Calculated properties

Compound	Space group	Functional	ΔHf [eV atom⁻¹]
HfGe	Cmcm	r2SCAN	-0.67
ordered GaSb0.25P0.75	No. 215	LDA	-0.28
Au2MnZrSe4	Fmm2	HSE06	-0.67
Pt2 Si2 Ti1 Zr1	No. 115	MS1	-1.01